Relaxed structures from a DFT study of SiHI2 adsorbed on Si-terminated tetragonal WSi2(112) precovered with 4.0 N(CH3)2 per nm²

They can include metastable forms and reference structures, such as a clean host or a free molecule. Learned potentials proposed many of the starting structures, and made any amorphous part.

A slab (C10H31I2N5Si61W24), relaxed in rev-vdW-DF2 with the first 48 atoms held:
133
Lattice="12.8777 0 0 -3.2607 9.6582 0 0 0 25" pbc="T T F"
Si 3.079 3.092 6
Si 9.518 3.092 6
Si -0.154 6.311 6
Si 6.285 6.311 6
Si 3.051 9.531 6
Si 9.49 9.531 6
Si 5.51 2.3 6.67
Si 11.949 2.3 6.67
Si 2.276 5.519 6.67
Si 8.715 5.519 6.67
Si -0.957 8.739 6.67
Si 5.482 8.739 6.67
W 1.479 1.485 7.322
W 7.918 1.485 7.322
W 4.685 4.705 7.322
W 11.124 4.705 7.322
W 1.451 7.924 7.322
W 7.89 7.924 7.322
Si 3.887 0.671 7.973
Si 10.326 0.671 7.973
Si 0.654 3.89 7.973
Si 7.093 3.89 7.973
Si 3.86 7.109 7.973
Si 10.299 7.109 7.973
Si 3.085 3.098 8.643
Si 9.524 3.098 8.643
Si -0.148 6.317 8.643
Si 6.29 6.317 8.643
Si 3.057 9.537 8.643
Si 9.496 9.537 8.643
W 5.493 2.283 9.294
W 11.932 2.283 9.294
W 2.26 5.503 9.294
W 8.699 5.503 9.294
W -0.973 8.722 9.294
W 5.465 8.722 9.294
Si 1.462 1.468 9.946
Si 7.901 1.468 9.946
Si 4.668 4.688 9.946
Si 11.107 4.688 9.946
Si 1.435 7.907 9.946
Si 7.874 7.907 9.946
Si 3.893 0.676 10.616
Si 10.332 0.676 10.616
Si 0.66 3.896 10.616
Si 7.099 3.896 10.616
Si 3.866 7.115 10.616
Si 10.304 7.115 10.616
W 3.057 9.533 11.247
W 3.08 3.104 11.252
W 9.521 3.097 11.255
W -0.151 6.322 11.272
W 6.294 6.316 11.271
W 9.496 9.529 11.254
Si 5.512 2.305 11.879
Si 11.951 2.303 11.881
Si 2.273 5.524 11.888
Si 8.717 5.517 11.9
Si -0.967 8.743 11.886
Si 5.476 8.746 11.883
Si 1.451 1.444 12.808
Si 7.887 1.441 12.791
Si 4.669 4.689 12.794
Si 11.104 4.679 12.774
Si 1.434 7.902 12.773
Si 7.883 7.893 12.769
W 3.915 0.704 13.118
W 10.363 0.695 13.139
W 0.658 3.904 13.148
W 7.104 3.897 13.149
W 3.881 7.135 13.143
W 10.324 7.123 13.177
Si 3.048 3.06 13.835
Si 9.489 3.004 13.857
Si -0.161 6.269 13.887
Si 6.275 6.258 13.888
Si 3.014 9.464 13.858
Si 9.462 9.454 13.864
Si 5.642 2.242 14.522
Si 12.101 2.252 14.524
Si 8.926 5.313 14.502
Si 2.386 5.503 14.518
Si 5.666 8.711 14.468
Si -0.783 8.754 14.5
H 3.038 1.497 16.054
H 9.458 1.19 16.222
N 5.389 8.903 16.164
N -0.799 9.119 16.202
H 1.3 1.246 16.256
N -0.738 2.224 16.261
N 5.609 2.268 16.262
H 0.264 4.074 16.304
H 6.325 4.256 16.311
N 2.362 5.504 16.266
H 1.219 7.275 16.404
H 11.429 0.251 16.506
H 3.626 3.832 16.477
H 4.554 7 16.482
H 4.865 0.318 16.622
C 2.289 0.87 16.554
H 7.73 1.112 16.577
C 8.69 0.588 16.721
H 3.444 8.356 16.798
Si 9.336 5.302 16.867
C 4.494 8.021 16.884
C -0.103 3.306 16.999
C 6.206 3.387 16.975
H 10.756 5.73 16.976
C 1.577 6.448 17.035
H -1.087 7.19 16.954
C 11.817 1.085 17.105
C 3.135 4.602 17.091
C 5.27 1.182 17.169
C -1.23 8.229 17.26
H 7.192 3.111 17.379
H 0.699 5.957 17.502
H -2.295 8.364 17.522
H -0.159 0.734 17.639
H 2.407 0.99 17.642
H 0.756 2.921 17.579
H 3.921 5.149 17.648
H 6.156 0.856 17.742
H -0.804 3.763 17.715
H 8.913 0.548 17.801
H 5.577 3.683 17.832
H 2.496 4.093 17.837
I 7.883 7.101 17.792
H 11.071 1.356 17.868
H 4.521 1.518 17.907
H 2.178 6.885 17.854
H 4.764 7.996 17.956
H -0.63 8.404 18.174
I 9.401 3.654 18.806

A slab (C10H31I2N5Si61W24), relaxed in rev-vdW-DF2 with the first 48 atoms held:
133
Lattice="12.8777 0 0 -3.2607 9.6582 0 0 0 25" pbc="T T F"
Si 3.079 3.092 6
Si 9.518 3.092 6
Si -0.154 6.311 6
Si 6.285 6.311 6
Si 3.051 9.531 6
Si 9.49 9.531 6
Si 5.51 2.3 6.67
Si 11.949 2.3 6.67
Si 2.276 5.519 6.67
Si 8.715 5.519 6.67
Si -0.957 8.739 6.67
Si 5.482 8.739 6.67
W 1.479 1.485 7.322
W 7.918 1.485 7.322
W 4.685 4.705 7.322
W 11.124 4.705 7.322
W 1.451 7.924 7.322
W 7.89 7.924 7.322
Si 3.887 0.671 7.973
Si 10.326 0.671 7.973
Si 0.654 3.89 7.973
Si 7.093 3.89 7.973
Si 3.86 7.109 7.973
Si 10.299 7.109 7.973
Si 3.085 3.098 8.643
Si 9.524 3.098 8.643
Si -0.148 6.317 8.643
Si 6.29 6.317 8.643
Si 3.057 9.537 8.643
Si 9.496 9.537 8.643
W 5.493 2.283 9.294
W 11.932 2.283 9.294
W 2.26 5.503 9.294
W 8.699 5.503 9.294
W -0.973 8.722 9.294
W 5.465 8.722 9.294
Si 1.462 1.468 9.946
Si 7.901 1.468 9.946
Si 4.668 4.688 9.946
Si 11.107 4.688 9.946
Si 1.435 7.907 9.946
Si 7.874 7.907 9.946
Si 3.893 0.676 10.616
Si 10.332 0.676 10.616
Si 0.66 3.896 10.616
Si 7.099 3.896 10.616
Si 3.866 7.115 10.616
Si 10.304 7.115 10.616
W 3.083 3.097 11.253
W 9.522 3.095 11.261
W -0.151 6.322 11.272
W 6.295 6.316 11.254
W 3.057 9.535 11.251
W 9.491 9.536 11.259
Si 5.508 2.299 11.874
Si 11.948 2.297 11.889
Si 2.263 5.532 11.894
Si 8.723 5.521 11.877
Si -0.954 8.741 11.887
Si 5.477 8.744 11.899
Si 1.447 1.447 12.794
Si 7.895 1.447 12.776
Si 4.666 4.673 12.767
Si 11.102 4.683 12.79
Si 1.422 7.896 12.82
Si 7.887 7.908 12.75
W 3.917 0.707 13.139
W 0.67 3.903 13.15
W 7.108 3.902 13.138
W 3.884 7.119 13.131
W 10.317 7.13 13.144
W 10.348 0.696 13.175
Si 3.053 3.028 13.843
Si 6.278 6.255 13.835
Si 9.47 3.042 13.865
Si -0.177 6.271 13.903
Si 3.034 9.442 13.86
Si 9.449 9.472 13.889
Si 8.808 5.455 14.447
Si 5.692 2.245 14.495
Si 12.009 2.39 14.514
Si 2.582 5.367 14.521
Si 5.713 8.601 14.536
Si -0.927 8.829 14.519
H 2.031 1.547 15.958
N 5.745 2.208 16.225
N 11.844 2.508 16.23
N 5.526 8.342 16.247
N -0.943 9.127 16.243
H 7.1 3.813 16.314
N 2.645 5.365 16.268
H 4.451 0.571 16.446
H 10.444 0.96 16.362
H 0.441 3.993 16.402
H 1.946 7.348 16.363
H 3.412 3.419 16.504
H 4.69 6.389 16.471
H 8.169 0.665 16.582
H -1.956 5.834 16.635
H 6.466 6.466 16.598
C 1.858 0.766 16.717
Si 9.43 5.837 16.711
C 5.532 7.004 16.831
H 0.779 0.756 16.946
H -0.414 7.208 16.893
C 10.83 1.787 16.972
C 6.583 3.113 16.986
C -0.255 3.427 17.038
C 2.199 6.513 17.033
C 5.05 1.255 17.062
C 3.096 4.277 17.112
C 5.026 9.377 17.131
I 8.754 8.169 17.245
H 9.987 2.443 17.256
C -0.572 8.212 17.302
H 4.036 9.097 17.535
H 2.4 1.051 17.632
H 7.344 2.558 17.564
H -0.908 4.142 17.57
H 1.309 6.253 17.635
H 5.763 0.664 17.664
H 5.99 3.7 17.713
H 3.965 4.596 17.721
H 2.982 6.858 17.735
H 4.385 1.774 17.776
H 0.321 2.875 17.806
H 2.307 3.947 17.813
H 0.364 8.538 17.8
H 11.252 1.375 17.908
H 5.486 7.08 17.93
H 5.703 9.544 17.991
H -1.356 8.148 18.076
I 9.05 4.729 18.964

A slab (C10H31I2N5Si61W24), relaxed in rev-vdW-DF2 with the first 48 atoms held:
133
Lattice="12.8777 0 0 -3.2607 9.6582 0 0 0 25" pbc="T T F"
Si 3.079 3.092 6
Si 9.518 3.092 6
Si -0.154 6.311 6
Si 6.285 6.311 6
Si 3.051 9.531 6
Si 9.49 9.531 6
Si 5.51 2.3 6.67
Si 11.949 2.3 6.67
Si 2.276 5.519 6.67
Si 8.715 5.519 6.67
Si -0.957 8.739 6.67
Si 5.482 8.739 6.67
W 1.479 1.485 7.322
W 7.918 1.485 7.322
W 4.685 4.705 7.322
W 11.124 4.705 7.322
W 1.451 7.924 7.322
W 7.89 7.924 7.322
Si 3.887 0.671 7.973
Si 10.326 0.671 7.973
Si 0.654 3.89 7.973
Si 7.093 3.89 7.973
Si 3.86 7.109 7.973
Si 10.299 7.109 7.973
Si 3.085 3.098 8.643
Si 9.524 3.098 8.643
Si -0.148 6.317 8.643
Si 6.29 6.317 8.643
Si 3.057 9.537 8.643
Si 9.496 9.537 8.643
W 5.493 2.283 9.294
W 11.932 2.283 9.294
W 2.26 5.503 9.294
W 8.699 5.503 9.294
W -0.973 8.722 9.294
W 5.465 8.722 9.294
Si 1.462 1.468 9.946
Si 7.901 1.468 9.946
Si 4.668 4.688 9.946
Si 11.107 4.688 9.946
Si 1.435 7.907 9.946
Si 7.874 7.907 9.946
Si 3.893 0.676 10.616
Si 10.332 0.676 10.616
Si 0.66 3.896 10.616
Si 7.099 3.896 10.616
Si 3.866 7.115 10.616
Si 10.304 7.115 10.616
W 6.292 6.316 11.242
W 9.487 9.538 11.247
W 3.085 3.098 11.272
W 9.521 3.092 11.257
W -0.152 6.322 11.257
W 3.06 9.54 11.271
Si 5.503 2.301 11.898
Si 11.943 2.305 11.88
Si 2.289 5.518 11.885
Si 8.725 5.504 11.884
Si -0.957 8.739 11.882
Si 5.48 8.751 11.891
Si 7.862 7.897 12.744
Si 1.438 1.465 12.8
Si 7.899 1.46 12.781
Si 4.644 4.687 12.795
Si 11.082 4.671 12.791
Si 1.425 7.92 12.776
W 0.667 3.922 13.127
W 7.106 3.906 13.139
W 3.899 7.147 13.139
W 3.892 0.682 13.15
W 10.356 0.688 13.177
W 10.317 7.14 13.153
Si 6.234 6.249 13.821
Si 9.424 9.499 13.842
Si 9.441 3.046 13.888
Si 3.017 3.066 13.894
Si -0.231 6.287 13.855
Si 3.015 9.504 13.898
Si 5.575 2.296 14.508
Si 11.993 2.439 14.498
Si 8.659 5.701 14.488
Si 2.124 5.837 14.475
Si -1.039 8.935 14.512
Si 5.662 8.684 14.557
N -0.737 2.518 16.219
H 0.565 4.164 16.187
N 8.57 5.515 16.219
N 2.184 5.863 16.215
N 5.795 8.26 16.246
N -1.277 9.023 16.231
H 4.059 4.893 16.348
H 10.113 7.541 16.328
H 3.16 1.087 16.407
H 10.666 5.412 16.381
H 3.839 7.5 16.379
H 7.855 8.663 16.386
H 6.491 5.726 16.492
H 0.675 7.309 16.46
H 10.769 1.015 16.587
H 7.057 4.049 16.59
Si 5.792 1.584 16.807
C 7.32 5.091 16.836
H 5.446 0.129 16.909
C 0.084 3.489 16.905
H 9.825 3.953 16.946
C 3.104 4.972 16.896
C 9.77 5.054 16.91
C 2.599 0.388 17.045
H 2.701 3.949 17.004
C 4.692 7.736 17.028
C -2.134 8.141 16.996
C 7.011 8.382 17.027
C 11.523 1.591 17.125
C 1.311 6.648 17.068
I 8.161 1.639 17.521
H 0.867 2.99 17.506
H 7.256 7.417 17.496
H 12.262 0.895 17.567
H 1.83 0.968 17.589
H -0.533 4.088 17.605
H 5.002 6.819 17.557
H -1.542 7.46 17.637
H 0.653 6.016 17.695
H 1.903 7.29 17.749
H -2.793 8.727 17.662
H 4.369 8.465 17.795
H 6.897 9.118 17.844
H 0.023 9.618 17.799
H 7.391 5.169 17.935
H 3.326 5.348 17.907
H 9.791 5.438 17.946
H 11.037 2.126 17.964
I 4.717 2.591 18.866

A slab (C10H31I2N5Si61W24), relaxed in rev-vdW-DF2 with the first 48 atoms held:
133
Lattice="12.8777 0 0 -3.2607 9.6582 0 0 0 25" pbc="T T F"
Si 3.079 3.092 6
Si 9.518 3.092 6
Si -0.154 6.311 6
Si 6.285 6.311 6
Si 3.051 9.531 6
Si 9.49 9.531 6
Si 5.51 2.3 6.67
Si 11.949 2.3 6.67
Si 2.276 5.519 6.67
Si 8.715 5.519 6.67
Si -0.957 8.739 6.67
Si 5.482 8.739 6.67
W 1.479 1.485 7.322
W 7.918 1.485 7.322
W 4.685 4.705 7.322
W 11.124 4.705 7.322
W 1.451 7.924 7.322
W 7.89 7.924 7.322
Si 3.887 0.671 7.973
Si 10.326 0.671 7.973
Si 0.654 3.89 7.973
Si 7.093 3.89 7.973
Si 3.86 7.109 7.973
Si 10.299 7.109 7.973
Si 3.085 3.098 8.643
Si 9.524 3.098 8.643
Si -0.148 6.317 8.643
Si 6.29 6.317 8.643
Si 3.057 9.537 8.643
Si 9.496 9.537 8.643
W 5.493 2.283 9.294
W 11.932 2.283 9.294
W 2.26 5.503 9.294
W 8.699 5.503 9.294
W -0.973 8.722 9.294
W 5.465 8.722 9.294
Si 1.462 1.468 9.946
Si 7.901 1.468 9.946
Si 4.668 4.688 9.946
Si 11.107 4.688 9.946
Si 1.435 7.907 9.946
Si 7.874 7.907 9.946
Si 3.893 0.676 10.616
Si 10.332 0.676 10.616
Si 0.66 3.896 10.616
Si 7.099 3.896 10.616
Si 3.866 7.115 10.616
Si 10.304 7.115 10.616
W 3.084 3.098 11.243
W 3.053 9.534 11.237
W 9.519 3.096 11.261
W -0.145 6.318 11.255
W 6.284 6.315 11.266
W 9.496 9.535 11.277
Si 5.504 2.303 11.868
Si 11.941 2.308 11.896
Si 2.282 5.529 11.891
Si 8.712 5.535 11.894
Si -0.971 8.74 11.897
Si 5.499 8.721 11.896
Si 7.884 1.468 12.734
Si 1.462 1.45 12.763
Si 4.666 4.674 12.783
Si 11.102 4.671 12.778
Si 1.434 7.88 12.756
Si 7.856 7.902 12.835
W 3.911 0.697 13.139
W 0.692 3.919 13.14
W 7.109 3.903 13.138
W 10.335 0.7 13.153
W 3.889 7.142 13.175
W 10.32 7.118 13.158
Si 3.045 3.013 13.834
Si 2.958 9.497 13.805
Si 9.488 3.032 13.868
Si -0.172 6.226 13.853
Si 6.251 6.269 13.898
Si 9.469 9.452 13.903
Si -0.667 2.189 14.507
Si 5.589 2.358 14.478
Si 2.543 5.417 14.543
Si 8.852 5.399 14.477
Si -0.605 8.542 14.529
Si 5.309 9.111 14.531
H -0.913 4.557 15.942
H 9.911 1.172 16.239
N 5.48 2.37 16.201
N -0.802 2.465 16.229
N 4.965 9.582 16.175
N 2.645 5.207 16.27
N -0.534 8.518 16.274
H 1.554 0.588 16.437
H 4.161 0.746 16.384
H 1.282 3.604 16.415
H 6.995 3.807 16.399
H 0.792 6.891 16.439
H 3.114 8.594 16.414
H 4.213 6.592 16.494
C -1.272 3.775 16.629
H 10.495 3.797 16.625
C 9.011 0.957 16.826
Si 9.064 5.844 16.844
C 4.441 1.662 16.921
H 8.427 1.889 16.924
H 12.128 0.488 16.964
H 3.533 2.279 17.041
C 6.189 3.354 16.996
H 10.371 6.552 16.998
C 3.834 9.192 16.992
C 1.818 4.315 17.058
C 3.514 6.01 17.108
C 0.17 7.537 17.074
C -1.373 9.4 17.055
I 7.338 7.587 17.231
C 12.13 1.521 17.331
H 5.529 4.167 17.345
H 6.583 0.433 17.362
H -2.267 8.875 17.445
H -0.945 4.019 17.652
H 1.079 4.882 17.655
H 2.93 6.696 17.75
H -0.526 6.896 17.654
H 9.308 0.643 17.844
H 2.441 3.752 17.777
H 4.099 5.362 17.783
H 0.835 8.043 17.803
H 2.441 0.149 17.922
H 4.792 1.388 17.933
H 0.165 1.681 17.939
H 6.637 2.884 17.888
H 4.162 8.601 17.868
H 11.267 1.646 18.003
I 8.969 4.548 19.046

A slab (C10H31I2N5Si61W24), relaxed in rev-vdW-DF2 with the first 48 atoms held:
133
Lattice="12.8777 0 0 -3.2607 9.6582 0 0 0 25" pbc="T T F"
Si 3.079 3.092 6
Si 9.518 3.092 6
Si -0.154 6.311 6
Si 6.285 6.311 6
Si 3.051 9.531 6
Si 9.49 9.531 6
Si 5.51 2.3 6.67
Si 11.949 2.3 6.67
Si 2.276 5.519 6.67
Si 8.715 5.519 6.67
Si -0.957 8.739 6.67
Si 5.482 8.739 6.67
W 1.479 1.485 7.322
W 7.918 1.485 7.322
W 4.685 4.705 7.322
W 11.124 4.705 7.322
W 1.451 7.924 7.322
W 7.89 7.924 7.322
Si 3.887 0.671 7.973
Si 10.326 0.671 7.973
Si 0.654 3.89 7.973
Si 7.093 3.89 7.973
Si 3.86 7.109 7.973
Si 10.299 7.109 7.973
Si 3.085 3.098 8.643
Si 9.524 3.098 8.643
Si -0.148 6.317 8.643
Si 6.29 6.317 8.643
Si 3.057 9.537 8.643
Si 9.496 9.537 8.643
W 5.493 2.283 9.294
W 11.932 2.283 9.294
W 2.26 5.503 9.294
W 8.699 5.503 9.294
W -0.973 8.722 9.294
W 5.465 8.722 9.294
Si 1.462 1.468 9.946
Si 7.901 1.468 9.946
Si 4.668 4.688 9.946
Si 11.107 4.688 9.946
Si 1.435 7.907 9.946
Si 7.874 7.907 9.946
Si 3.893 0.676 10.616
Si 10.332 0.676 10.616
Si 0.66 3.896 10.616
Si 7.099 3.896 10.616
Si 3.866 7.115 10.616
Si 10.304 7.115 10.616
W 6.288 6.319 11.238
W 3.087 3.097 11.26
W 9.521 3.098 11.262
W -0.148 6.314 11.255
W 3.054 9.539 11.265
W 9.492 9.535 11.27
Si 5.522 2.296 11.893
Si 11.947 2.3 11.893
Si 2.277 5.511 11.872
Si 8.723 5.518 11.89
Si -0.977 8.746 11.9
Si 5.483 8.749 11.881
Si 4.654 4.691 12.743
Si 1.435 7.905 12.744
Si 1.448 1.452 12.806
Si 7.892 1.472 12.806
Si 11.091 4.675 12.788
Si 7.859 7.905 12.793
W 3.908 0.677 13.142
W 10.334 0.683 13.144
W 0.682 3.914 13.149
W 3.88 7.141 13.138
W 7.107 3.934 13.15
W 10.318 7.121 13.159
Si -0.177 6.249 13.837
Si 6.215 6.293 13.813
Si 3.019 3.021 13.867
Si 9.453 3.055 13.888
Si 3.006 9.519 13.885
Si 9.458 9.491 13.885
Si 5.437 2.45 14.479
Si 11.917 2.381 14.527
Si 2.341 5.619 14.456
Si 8.631 5.74 14.533
Si -0.631 8.589 14.545
Si 5.493 8.814 14.532
H 4.513 6.1 16.118
N 2.565 5.32 16.155
H 7.719 9.03 16.172
N 11.871 2.415 16.286
H 0.813 4.189 16.321
H 10.699 4.168 16.343
N 8.443 5.902 16.252
N -0.528 8.458 16.28
N 5.644 8.672 16.262
H 6.627 4.853 16.399
H -0.436 6.352 16.437
H 10.245 6.954 16.42
H 2.718 0.895 16.526
H 4.41 4.359 16.487
H 0.079 0.636 16.569
C 3.926 5.344 16.649
H 3.673 8.069 16.719
Si 5.789 1.802 16.762
H 2.29 3.336 16.824
C 1.773 4.319 16.833
H 5.654 0.32 16.889
C 6.898 9.035 16.902
C 11.328 3.554 17.005
C 7.244 5.544 16.99
C -0.22 7.253 17.03
C -0.237 1.526 17.132
I 8.191 2.275 17.131
C 9.447 6.563 17.064
C -0.482 9.634 17.128
H 6.64 6.436 17.219
C 4.601 8.364 17.227
H 0.85 7.221 17.311
H 10.111 0.375 17.366
H -0.767 4.204 17.44
H 0.672 2.011 17.534
H 9.019 7.414 17.624
H 3.949 5.546 17.733
H 7.13 8.312 17.702
H 0.452 9.657 17.714
H 9.882 5.866 17.806
H 10.706 3.211 17.854
H 1.607 4.594 17.891
H 7.497 5.043 17.939
H 4.92 7.542 17.891
H 4.391 9.235 17.871
H -1.317 9.633 17.854
H 12.036 1.193 17.998
H -0.824 7.205 17.955
I 4.738 2.57 18.937

A slab (C10H30N5Si60W24), relaxed in rev-vdW-DF2 with the first 48 atoms held:
129
Lattice="12.8777 0 0 -3.2607 9.6582 0 0 0 25" pbc="T T F"
Si 3.079 3.092 6
Si 9.518 3.092 6
Si -0.154 6.311 6
Si 6.285 6.311 6
Si 3.051 9.531 6
Si 9.49 9.531 6
Si 5.51 2.3 6.67
Si 11.949 2.3 6.67
Si 2.276 5.519 6.67
Si 8.715 5.519 6.67
Si -0.957 8.739 6.67
Si 5.482 8.739 6.67
W 1.479 1.485 7.322
W 7.918 1.485 7.322
W 4.685 4.705 7.322
W 11.124 4.705 7.322
W 1.451 7.924 7.322
W 7.89 7.924 7.322
Si 3.887 0.671 7.973
Si 10.326 0.671 7.973
Si 0.654 3.89 7.973
Si 7.093 3.89 7.973
Si 3.86 7.109 7.973
Si 10.299 7.109 7.973
Si 3.085 3.098 8.643
Si 9.524 3.098 8.643
Si -0.148 6.317 8.643
Si 6.29 6.317 8.643
Si 3.057 9.537 8.643
Si 9.496 9.537 8.643
W 5.493 2.283 9.294
W 11.932 2.283 9.294
W 2.26 5.503 9.294
W 8.699 5.503 9.294
W -0.973 8.722 9.294
W 5.465 8.722 9.294
Si 1.462 1.468 9.946
Si 7.901 1.468 9.946
Si 4.668 4.688 9.946
Si 11.107 4.688 9.946
Si 1.435 7.907 9.946
Si 7.874 7.907 9.946
Si 3.893 0.676 10.616
Si 10.332 0.676 10.616
Si 0.66 3.896 10.616
Si 7.099 3.896 10.616
Si 3.866 7.115 10.616
Si 10.304 7.115 10.616
W 3.087 3.092 11.261
W 9.52 3.096 11.257
W -0.156 6.323 11.266
W 6.294 6.314 11.251
W 3.053 9.536 11.26
W 9.495 9.531 11.261
Si 5.512 2.294 11.883
Si 11.949 2.307 11.882
Si 2.273 5.524 11.887
Si 8.719 5.52 11.871
Si -0.965 8.746 11.895
Si 5.472 8.748 11.89
Si 7.877 7.906 12.746
Si 1.462 1.448 12.798
Si 7.893 1.446 12.803
Si 4.663 4.667 12.763
Si 11.112 4.669 12.776
Si 1.445 7.899 12.772
W 10.353 0.695 13.143
W 0.676 3.908 13.143
W 3.882 7.118 13.134
W 3.918 0.694 13.169
W 7.118 3.914 13.164
W 10.316 7.136 13.17
Si 6.25 6.253 13.835
Si 3.055 3.034 13.863
Si 9.508 3.008 13.869
Si -0.141 6.257 13.864
Si 3.048 9.441 13.881
Si 9.469 9.486 13.874
Si 8.863 5.447 14.332
Si -0.75 2.269 14.502
Si 5.658 2.264 14.516
Si 2.549 5.403 14.518
Si -0.719 8.638 14.528
Si 5.794 8.588 14.505
N 11.959 2.389 16.229
H 2.178 1.088 16.296
N 5.72 2.271 16.255
H 7.008 3.931 16.326
H 0.017 4.274 16.316
N 2.506 5.445 16.262
H 2.136 7.521 16.257
N 5.796 8.518 16.257
N -0.97 8.639 16.264
H 8.147 0.753 16.398
H 4.521 0.555 16.5
H 10.904 0.573 16.466
H -1.124 6.549 16.506
H 2.775 3.381 16.572
H 6.861 6.723 16.568
C 1.837 0.221 16.88
H 0.731 0.263 16.925
C -0.667 3.648 16.907
H 5.114 6.591 16.924
C 11.095 1.516 16.998
C 6.496 3.239 17.009
C 2.214 6.683 16.966
C 5.993 7.266 16.974
H 10.283 7.448 16.967
C -1.484 7.478 16.97
C 4.964 9.473 16.969
C 5.006 1.335 17.104
H 11.266 4.213 17.065
C 2.733 4.32 17.145
H 3.936 9.09 17.123
H 10.117 2.001 17.197
H 1.256 6.607 17.517
H 7.259 2.735 17.636
H 4.232 1.849 17.703
H 5.849 3.83 17.686
H 3.691 4.428 17.692
H 3.005 6.923 17.702
H 5.699 0.847 17.815
H 2.226 0.309 17.911
H -0.219 3.466 17.901
H 1.928 4.23 17.897
H 8.656 0.045 17.961
H 11.557 1.282 17.977
H -1.144 7.495 18.022
H 6.204 7.481 18.037
